Formula, Symmetry, System, Method, Result
ordered Sn0.25Si0.25Ge0.5, #156, "In_Sn defect (site 3 of 3), 1 in 9", revTPSS, calculated highest occupied to lowest unoccupied eigenvalue gap 0.000 eV
ordered In0.5Ga0.5Sb, #115, "Vac_Sb[0] defect (next to 2 Ga and 2 In), 24-atom cell", DFT (r2SCAN), calculated highest occupied to lowest unoccupied eigenvalue gap 0.000 eV
3R-CuAlO2, -, "Au_Al defect, 1 in 7", hybrid DFT (HSE06), calculated highest occupied to lowest unoccupied eigenvalue gap 1.715 eV; total spin magnetic moment of the cell 2 μB; maximum atom-resolved spin moment 0.854 μB
BiTeCl, #186, "Cl_i[0] defect, under +1.6% of biaxial strain in the (0001) plane (on the ordered crystal's own axes), 24-atom cell", PBEsol+D3, calculated highest occupied to lowest unoccupied eigenvalue gap 0.000 eV
In2Ga2N2AsP, #6, "O_N defect (site 2 of 4), 1 in 6", DFT-LDA, calculated highest occupied to lowest unoccupied eigenvalue gap 0.000 eV
ordered Hf0.75Zr0.25Se2, #12, "Zr_i[0] defect, 24-atom cell", DFT (PBE), calculated highest occupied to lowest unoccupied eigenvalue gap 0.000 eV
Sb4Te3Se3, P1, -, DFT (PBE), calculated highest occupied to lowest unoccupied eigenvalue gap 0.027 eV
ordered Ge0.6Si0.4, #8, "Vac_Si[0] defect (site 3 of 4), 30-atom cell", DFT (PBEsol), calculated highest occupied to lowest unoccupied eigenvalue gap 0.000 eV